First-principles data

We ran mBEEF on monoclinic Sn3In8 (C2/m) (remark: doubtful: it includes the strain energy of another functional's geometry) and found that its formation energy is 0.03 eV/atom.

We ran PBEsol on orthorhombic CaInLaTe3 (Cmcm) and found that its formation energy is -1.01 eV/atom.

We ran SevenNet-0 (machine-learned potential) on rhombohedral Ti4SiC5 (R3m) (remark: doubtful: it includes the strain energy of another functional's geometry) and found that its formation energy is 0.05 eV/atom.

When tetragonal Pd2Pt2Ba2Sb3 (I-4m2) is calculated with vdW-DF2, the formation energy is -0.77 eV/atom.

When monoclinic Y4PSe2Te (P2/m) is calculated with mBEEF (remark: doubtful: it includes the strain energy of another functional's geometry), the formation energy is -1.79 eV/atom.

We ran r²SCAN on hexagonal PtBaS3 (P63/mmc) and found that its formation energy is -1.20 eV/atom.

When La4SbS7 (P-4m2) is calculated with GAM (remark: doubtful: it includes the strain energy of another functional's geometry), the formation energy is -1.37 eV/atom.

We ran rev-vdW-DF2 on monoclinic TiHf2Te6 (C2/m) and found that its formation energy is -0.76 eV/atom.

When MgZn3STe3 (Amm2) is calculated with r²SCAN, the formation energy is -0.69 eV/atom.

When tetragonal GaDyH4F2 (I4/mmm) is calculated with PBEsol, the formation energy is -1.09 eV/atom.

When monoclinic Y6As5S (C2/m) is calculated with SevenNet-0 (machine-learned potential), the formation energy is -1.65 eV/atom.

We ran PBEsol on cubic HgEu (Pm-3m) (optimized from the CsCl prototype) and found that its formation energy is -0.64 eV/atom.

We ran PBEsol on monoclinic CuAuK2Se2 (C2/m) and found that its formation energy is -0.66 eV/atom.

When orthorhombic MoVB2 (Amm2) is calculated with PET-OMat-S (machine-learned potential), the formation energy is -0.69 eV/atom.

We ran MS0 on cubic PbCoIrMn (F-43m) and found that its formation energy is 0.02 eV/atom.

When monoclinic ZnOsSr2O6 (C2/m) is calculated with r²SCAN, the formation energy is -2.15 eV/atom.

When tetragonal Mo7Ti (P4/mmm) is calculated with MACE-MPA-0 (machine-learned potential), the formation energy is -0.09 eV/atom.

When tetragonal MnMgSi (P4/nmm) is calculated with rVV10, the formation energy is -0.19 eV/atom.

When orthorhombic Hg2Pb3Se2Te3 (Immm) is calculated with PBEsol, the formation energy is -0.24 eV/atom.

When rhombohedral PdNa2I6 (R-3) is calculated with rev-vdW-DF2, the formation energy is -0.90 eV/atom.

We ran SCAN on Ti4RuPd (P4/mmm) (remark: doubtful: it includes the strain energy of another functional's geometry) and found that its formation energy is -0.58 eV/atom.

When tetragonal Al2Cu2PtIrHf2 (P-4m2) is calculated with r²SCAN, the formation energy is -0.78 eV/atom.

We ran PBE+U on orthorhombic CrSmCaO4 (Cmc21) and found that its formation energy is -3.17 eV/atom.

We ran r2SCAN+SOC on LaLi5 (F-43m) and found that its formation energy is 0.07 eV/atom.